Computed values

formula; symmetry; functional; remark; result
alpha-YAl3; -; DFT (r2SCAN); not checked against measurements; "PDOS_Y-s(E_F)/ΣPDOS(E_F) 1 %; Y p contribution to the projected density of states at the Fermi level 1 %; Y-d fraction of the projected DOS at the Fermi energy 40 %; PDOS_Al-s(E_F)/ΣPDOS(E_F) 7 %; Al p contribution to the projected density of states at the Fermi level 50 %; Al-d fraction of the projected DOS at the Fermi energy 2 %"
SrNi2Ge; P63/mmc; DFT (r2SCAN); not checked against measurements; "PDOS_Sr-s(E_F)/ΣPDOS(E_F) 6 %; Sr p contribution to the projected density of states at the Fermi level 1 %; Sr-d fraction of the projected DOS at the Fermi energy 4 %; PDOS_Ni-s(E_F)/ΣPDOS(E_F) 8 %; Ni p contribution to the projected density of states at the Fermi level 4 %; Ni-d fraction of the projected DOS at the Fermi energy 54 %"
Ag2SrGe2; I4/mmm, no. 139; DFT (r2SCAN); not checked against measurements; "PDOS_Sr-s(E_F)/ΣPDOS(E_F) 2 %; Sr p contribution to the projected density of states at the Fermi level 1 %; Sr-d fraction of the projected DOS at the Fermi energy 7 %; PDOS_Ag-s(E_F)/ΣPDOS(E_F) 4 %; Ag p contribution to the projected density of states at the Fermi level 5 %; Ag-d fraction of the projected DOS at the Fermi energy 11 %"
α-ThSi2-type LaSi2; I41/amd, no. 141; DFT (r2SCAN); not checked against measurements; "PDOS_La-s(E_F)/ΣPDOS(E_F) 1 %; La p contribution to the projected density of states at the Fermi level 1 %; La-d fraction of the projected DOS at the Fermi energy 36 %; La-f fraction of the projected DOS at the Fermi energy 11 %; PDOS_Si-s(E_F)/ΣPDOS(E_F) 15 %; Si p contribution to the projected density of states at the Fermi level 31 %"
RuHfP; P-62m, no. 189; DFT (r2SCAN); "not checked against measurements; the lattice has imaginary phonons at 295 K in one or more functionals"; "PDOS_Hf-s(E_F)/ΣPDOS(E_F) 1 %; Hf p contribution to the projected density of states at the Fermi level 1 %; Hf-d fraction of the projected DOS at the Fermi energy 41 %; PDOS_Ru-s(E_F)/ΣPDOS(E_F) 1 %; Ru p contribution to the projected density of states at the Fermi level 2 %; Ru-d fraction of the projected DOS at the Fermi energy 43 %"
Mg; Im-3m; DFT (r2SCAN); "not checked against measurements; the lattice has imaginary phonons at 295 K in one or more functionals"; "PDOS_Mg-s(E_F)/ΣPDOS(E_F) 42 %; Mg p contribution to the projected density of states at the Fermi level 55 %; Mg-d fraction of the projected DOS at the Fermi energy 2 %"